Simulation summary

Q: What does HSE06 hybrid DFT give for Sr2Sn2AsP [P4mm]?
A: The calculated electronic band gap is 0.00 eV.